DFT results

[RPBE + harmonic transition-state theory on rescaled r²SCAN geometries and vibrations] RuO2 (space group P42/mnm), P migration by the interstitial mechanism, in the fastest direction, within the (001) plane, under 1 bar each of PH3 and H2, as if the solution stayed dilute and no compound formed (remark: not checked against measurements; run without spin, though r2SCAN would give the crystal moments; one saddle of the network is mostly a move of host atoms, with an assumed prefactor; a lower path may have been missed; beyond the dilute limit, so only a formal value): base-10 logarithm of the permeability in atoms per meter per second at 400 °C = 7.0, base-10 logarithm of the permeability in atoms per meter per second at 800 °C = 12.8
[r²SCAN+rVV10 + harmonic transition-state theory on rescaled r²SCAN geometries and vibrations] Mo3Si (molybdenum silicide) (space group Pm-3n), Cl interstitial migration, exposed to Cl2 at 1 bar, extrapolated from infinite dilution, ignoring compound formation (remark: not checked against measurements; one hop wasn't confirmed by a DFT saddle, so a barrier may be higher): base-10 logarithm of the permeability in atoms per meter per second at 100 °C = -88.5, base-10 logarithm of the permeability in atoms per meter per second at 400 °C = -41.3, base-10 logarithm of the permeability in atoms per meter per second at 800 °C = -19.4
[RPBE + harmonic transition-state theory on rescaled r²SCAN geometries and vibrations] Ni2Si (nickel silicide) (space group Pnma), Cl interstitial migration, along the [010] axis of most rapid transport, exposed to HCl and H2 at 1 bar each, treated as a dilute solid solution with no compound precipitation (remark: not checked against measurements; the small cell strains the interstitial, raising its energy; the small cell strains the saddle, raising its energy; an unconverged hop may be higher): base-10 logarithm of the permeability in atoms per meter per second at 100 °C = -80.4, base-10 logarithm of the permeability in atoms per meter per second at 400 °C = -37.0, base-10 logarithm of the permeability in atoms per meter per second at 800 °C = -16.8
[PBEsol + harmonic transition-state theory on rescaled r²SCAN geometries and vibrations] PtAl2 intermetallic (space group Fm-3m), P interstitial migration, resting configuration: P substitutes for Pt and expels it, in P2 gas at 1 bar, ideal dilute solution without compound formation (remark: not checked against measurements; the lowest interstitial has a host atom off its site, which may take a high barrier to reach; in the undisturbed crystal it would dissolve less, bind to vacancies much more strongly and perhaps move faster; reaching this path from the most stable site may cost more; beyond the dilute limit, so only a formal value): base-10 logarithm of the permeability in atoms per meter per second at 100 °C = 6.6, base-10 logarithm of the permeability in atoms per meter per second at 400 °C = 11.8, base-10 logarithm of the permeability in atoms per meter per second at 800 °C = 14.3
[r²SCAN+rVV10 + harmonic transition-state theory on rescaled r²SCAN geometries and vibrations] Ta (space group P42/mnm), He interstitial migration, in the fastest direction, nearly isotropic, under 1 bar of He, as if the solution stayed dilute and no compound formed (remark: not checked against measurements): base-10 logarithm of the permeability in atoms per meter per second at 100 °C = -33.4, base-10 logarithm of the permeability in atoms per meter per second at 400 °C = -11.4, base-10 logarithm of the permeability in atoms per meter per second at 800 °C = -1.2